Calculated properties

The (Be_C–O_C) defect complex in cubic diamond (carbon) (charge +1, spin 1/2, about Cs symmetry, nucleus: C with 3 C at 1.50 to 1.53 Å and 1 Be at 1.63 Å, 2.71 Å from the atom with the most spin, mean of 2 alike) was studied in HSE06 hybrid DFT, where its smallest-magnitude principal value of the ¹³C hyperfine tensor equals 8.15 MHz, its ¹³C hyperfine principal value A_2 (intermediate in magnitude) equals 8.82 MHz, its A(¹³C) principal value (largest in magnitude) equals 33.6 MHz and its core polarisation term of the ¹³C isotropic HFCC equals -8.74 MHz.